When Si-terminated HfSi(210) (lattice constants b < c < a) with adsorbed CH3I is calculated with detailed balance with unit sticking on optB88-vdW//rev-vdW-DF2 (remark: the same calculation in rev-vdW-DF2 missed its lab check on binding energies), the log10(k_des/s⁻¹) at 200 °C is 5.0, the log10(k_des/s⁻¹) at 300 °C is 6.7 and the log10(k_des/s⁻¹) at 400 °C is 7.9.
When Na on Ga's site in β-Ga2O3 (C2/m) (on the Ga site with 6 O neighbours at a mean 2.00 Å, net spin 2 μB at charge +2 and 1 μB at charge +1) is calculated with hybrid DFT (HSE06), the (+/2+) charge transition level above the VBM is 0.55 eV and the (+/2+) charge transition level below the CBM is 3.66 eV.
We ran ωB97M-V with measured sublimation enthalpies and rev-vdW-DF2's formation energy of the solid on the reaction 5 Mo((CH3)3CN)2(N(CH3)2)2(g) + 3 SiH4(g) → Mo5Si3(s) + 10 CH3C(CH2)CH3(g) + 20 HCN(g) + 31 H2(g) (remark: this method missed its lab check) and found that its ΔHr at 298 K is 25.38 eV.
We ran LAK on r2SCAN geometries on a Zn atom (bonded to 4 O; 3.69 Å from the defect) at an O vacancy (charge 0; the missing O was bonded to 2 Ga and 1 Zn; nearest metals Ga at 1.5 Å, Ga at 1.5 Å, Zn at 2.1 Å, Zn at 3.0 Å and Zn at 3.4 Å) in amorphous Ga-Zn oxide (Ga:Zn = 1:5) (remark: such values missed their lab check; a learned potential made the glass) and found that its QCC C_Q for Zn-67 is 26.7 MHz.